NbC [Fm-3m], Bi on C's site
functional: RPBE on r2SCAN geometries
remark: not checked against measurements; the ideal crystal is unstable in this method
solution energy (against bulk Bi and diamond): 8.79 eV

interstitial H in the near-interface region of the SiO2/GaN(1-100) system, site in a-SiO2 at 3.3 Å from interface no. 1, bound to 1 O in the +1 state and to 1 Si in the -1 state
functional: HSE06 hybrid DFT
remark: one site in one model
net spin moment (charge state -1): 0.00 μB
length of the H atom's shortest bond, to Si (charge state -1): 1.462 Å
intrinsic atomic orbital (IAO) charge of the H atom (charge state -1): -0.18 e

cyclic C(CH)CCHCHCH adsorbed on Al-terminated Ni2Al3(10-11)
functional: rev-vdW-DF2
net Bader charge on the adsorbate: -2.65 e
work function change on adsorption (one adsorbate per 1.21 nm²): 0.31 eV
highest harmonic wavenumber of the adsorbate: 3117 cm-1

a-In-Zn-O (cation ratio In:Zn = 1:3), O atom (bonded to 3 In and 1 Zn; 2.85 Å from the defect) at an O vacancy (charge +2; the missing O was bonded to 1 In and 3 Zn; nearest metals Zn at 2.3 Å, In at 2.3 Å, Zn at 2.6 Å, Zn at 2.7 Å and Zn at 2.7 Å)
functional: r2SCAN meta-GGA
remark: not checked against measurements; a learned potential made the glass; without the cell's charged background, about 0.2 eV higher per unit of positive charge; with the core hole its sign may differ
initial-state O 1s binding-energy shift (relative to its element's mean in the defect-free film): 0.48 eV
initial-state O 1s binding-energy shift (relative to the same atom without the defect): 0.18 eV

surface reaction CH3CH2OH_ads → CH3CH2O_ads + H_ads on Ru(0001) with 2.0 × 10¹⁴ cm⁻² of preadsorbed CH2CHCHCH2, A = 1.02 nm²
functional: rev-vdW-DF2
remark: this method missed its lab check on clean surfaces' barriers; it binds differently on the clean surface
energy of the transition state less that on the clean surface, both relative to the gas: 0.02 eV

β-gallium oxide [C2/m, #12], complex formed by a Ga vacancy and a Zr-on-Ga substitution, at Ga sites with 4 O neighbors (average 1.84 Å) and 4 O neighbors (average 1.84 Å), spin moment 1 μB in the +1 charge state and 2 μB in the 0 charge state, with the +1 charge state in a metastable structure
functional: HISS
remark: it has rearranged away from the named sites; one charge is never the lowest (negative U); may be a broken-symmetry spin state; the host also self-traps holes; its two charges lie on unlike sites; such values missed their lab check
vertical photoionization energy (hole release from charge +1): 2.46 eV

Be at the Σ3 (111)[1-10] symmetric tilt grain boundary in bcc Mo, most stable site, one solute atom per 0.69 nm²
functional: r2SCAN meta-GGA
shortest Be-Mo distance from the solute: 2.21 Å
Bader charge of the Be solute: 1.08 e
Voronoi volume of the Be solute: 12.6 Å³

(101)-oriented alpha-cristobalite SiO2 with 4.9 Q3 Si-OH surface sites per nm², band of the bend of OH bonded to Si (mixed with the Si-O stretch of OH bonded to Si; motion of the slab's own bonds; one mode per cell) at the reacting site before the step B-O-H* + Hf(NMe2)4 → B-O-Hf(NMe2)3* + HNMe2 (earlier: BCl3 binds at O-H and loses Cl as HCl, then H2O replaces the grafted group's Cl with OH, releasing HCl (twice)), simulation cell of 1.6 nm²
functional: r2SCAN+rVV10
share of the named motion in the band: 49 %